Simulation summary

When the gas-phase reaction Si(CH3)3(N(CH3)2) + SiH(NH2)3 → SiH(CH3)3 + Si(NH2)3(N(CH3)2) (second reactant: a molecular model of a hydride on nitride; surface modeled: silicon nitride) is calculated with transition-state theory with Eckart tunneling on PW6B95-D3(BJ)//ωB97X-D3(BJ) (remark: not checked against measurements), the log10 k at 100 °C (high-pressure limit, k in cm³ molecule⁻¹ s⁻¹) is -30.8, the log10 k at 200 °C (high-pressure limit, k in cm³ molecule⁻¹ s⁻¹) is -27.9, the log10 k at 300 °C (high-pressure limit, k in cm³ molecule⁻¹ s⁻¹) is -26.0 and the log10 k at 400 °C (high-pressure limit, k in cm³ molecule⁻¹ s⁻¹) is -24.6.
We ran transition-state theory with Eckart tunneling on PBE0-D3(BJ)//ωB97X-D3(BJ) on the gas-phase oxidative addition IrCp(CO) + CH4 → IrH(CH3)Cp(CO) (remark: the same calculation in ωB97M-V missed its lab check on rates; needs a change of spin, so may be far slower; may be far slower at low pressure; a path in another spin may be far faster; strong spin-orbit coupling is left out) and found that its common logarithm of the limiting high-pressure second-order rate constant in cm³/(molecule·s) at 100 °C via the triplet pathway is -31.0, its common logarithm of the limiting high-pressure second-order rate constant in cm³/(molecule·s) at 200 °C via the triplet pathway is -27.0, its common logarithm of the limiting high-pressure second-order rate constant in cm³/(molecule·s) at 300 °C via the triplet pathway is -24.3 and its common logarithm of the limiting high-pressure second-order rate constant in cm³/(molecule·s) at 400 °C via the triplet pathway is -22.4.
We ran transition-state theory with Eckart tunneling on ωB97M-V//ωB97X-D3(BJ) (ωB97X-V for some structures) on the formation of W(CH₃O)(OH)Cl₄ from WOCl₄ and CH₃OH via gas-phase addition (remark: not checked against measurements; may be far slower at low pressure) and found that its log10 k at 100 °C (high-pressure limit, k in cm³ molecule⁻¹ s⁻¹) is -23.7, its log10 k at 200 °C (high-pressure limit, k in cm³ molecule⁻¹ s⁻¹) is -21.8, its log10 k at 300 °C (high-pressure limit, k in cm³ molecule⁻¹ s⁻¹) is -20.5 and its log10 k at 400 °C (high-pressure limit, k in cm³ molecule⁻¹ s⁻¹) is -19.6.
When the metathesis reaction VOCl₃ + Zn(C₂H₅)₂ → VO(C₂H₅)Cl₂ + Zn(C₂H₅)Cl in the gas phase is calculated with transition-state theory with Eckart tunneling on PW6B95-D3(BJ)//ωB97X-D3(BJ) (remark: not checked against measurements), the log10 k at 100 °C (high-pressure limit, k in cm³ molecule⁻¹ s⁻¹) is -16.6, the log10 k at 200 °C (high-pressure limit, k in cm³ molecule⁻¹ s⁻¹) is -16.4, the log10 k at 300 °C (high-pressure limit, k in cm³ molecule⁻¹ s⁻¹) is -16.2 and the log10 k at 400 °C (high-pressure limit, k in cm³ molecule⁻¹ s⁻¹) is -16.1.
We ran transition-state theory with Eckart tunneling on r²SCAN-D4//ωB97X-D3(BJ) on the gas-phase reaction MoO2Br2 + SiCl(OSiH3)3 → MoO(OSi(OSiH3)3)Br2Cl (second reactant: a molecular model of a chloride; surface modeled: silica) (remark: not checked against measurements; another of the model's groups binds in the highest saddle, which may lie too low) and found that its log10 k at 100 °C (high-pressure limit, k in cm³ molecule⁻¹ s⁻¹) is -28.5, its log10 k at 200 °C (high-pressure limit, k in cm³ molecule⁻¹ s⁻¹) is -26.3, its log10 k at 300 °C (high-pressure limit, k in cm³ molecule⁻¹ s⁻¹) is -24.8 and its log10 k at 400 °C (high-pressure limit, k in cm³ molecule⁻¹ s⁻¹) is -23.7.
We ran transition-state theory with Eckart tunneling on PW6B95-D3(BJ)//ωB97X-D3(BJ) on the gas-phase reaction Si(CH3)3(NHSi(CH3)3) + Si(OH)3(Si(OH)3) → Si(CH3)3(Si(OH)3) + Si(CH3)3(NHSi(OH)3) (second reactant: a molecular model of an oxygen vacancy, which is an Si-Si bond; surface modeled: silica) (remark: not checked against measurements) and found that its log10 k at 100 °C (high-pressure limit, k in cm³ molecule⁻¹ s⁻¹) is -33.8, its log10 k at 200 °C (high-pressure limit, k in cm³ molecule⁻¹ s⁻¹) is -30.6, its log10 k at 300 °C (high-pressure limit, k in cm³ molecule⁻¹ s⁻¹) is -28.6 and its log10 k at 400 °C (high-pressure limit, k in cm³ molecule⁻¹ s⁻¹) is -27.1.
We ran transition-state theory with Eckart tunneling on r²SCAN-D4//ωB97X-D3(BJ) on the vapor-phase conversion of AlH(CH₃)₂ and NH₂ into AlH(CH₂)(CH₃) and NH₃ by an abstraction mechanism (remark: overstated, as the saddle lies below the reactants) and found that its log10 k at 100 °C (high-pressure limit, k in cm³ molecule⁻¹ s⁻¹) is -9.2, its log10 k at 200 °C (high-pressure limit, k in cm³ molecule⁻¹ s⁻¹) is -9.2, its log10 k at 300 °C (high-pressure limit, k in cm³ molecule⁻¹ s⁻¹) is -9.3 and its log10 k at 400 °C (high-pressure limit, k in cm³ molecule⁻¹ s⁻¹) is -9.6.
When the metathesis reaction Ga(C₂H₅)₃ + SiH₂Cl₂ → Ga(C₂H₅)₂Cl + SiH₂ClCH₂CH₃ in the gas phase is calculated with transition-state theory with Eckart tunneling on PBE0-D3(BJ)//ωB97X-D3(BJ) (remark: not checked against measurements), the log10 k at 100 °C (high-pressure limit, k in cm³ molecule⁻¹ s⁻¹) is -26.4, the log10 k at 200 °C (high-pressure limit, k in cm³ molecule⁻¹ s⁻¹) is -24.1, the log10 k at 300 °C (high-pressure limit, k in cm³ molecule⁻¹ s⁻¹) is -22.6 and the log10 k at 400 °C (high-pressure limit, k in cm³ molecule⁻¹ s⁻¹) is -21.5.